First-principles data

NiAu (001) (#12) (8.6 Å thick) was studied in vdW-DF-C09, where its work function equals 5.06 eV.
Within DFT-LDA, NbWMo (010) (#42) (9.0 Å thick) is found to have a work function of 4.84 eV.
Within GGA-PBEsol, a (10-10) film of Ti (about 13 Å thick, with Ta for the outermost Ti) is found to have a work function of 4.73 eV.
Ru2Ni (11-20) (#164) (5.3 Å thick) was studied in GGA-PBEsol, where its work function equals 4.62 eV.